First-principles data

crystal  symmetry  theory  remark  calculated bandgap energy [eV]  experiment
Na2FrF3  I4/mmm  DFT-HSE06  -  7.31  -
BiIr2Zr2Sb  Pm  DFT-HSE06  -  1.58  -
C11H14ClNO  P-1  DFT-HSE06  -  4.55  -
KLiThBr6  P-31c  r2SCAN+rVV10  -  4.54  -
Fe3SrCl12  R3c  r2SCAN+U+rVV10  -  0.00  -
BiFeF6  R-3  DFT-HSE06  -  4.19  -
DyTb2Cs3Te6  C2/m  DFT-HSE06  4f levels left out  1.88  -
V2MgTe2O10  P-1  DFT-HSE06  -  3.16  -
Ba2TbAg5S6  C2/m  DFT-HSE06  4f levels left out  2.20  -
CeEuN2  R-3m  DFT-r2SCAN  -  0.00  -
BiZr3  P4/mmm  DFT-r2SCAN  -  0.00  BiZr3 (phase not stated): band gap 0 eV (a metal, no gap)
TaLu3O7  C222_1  DFT-HSE06  -  5.05  -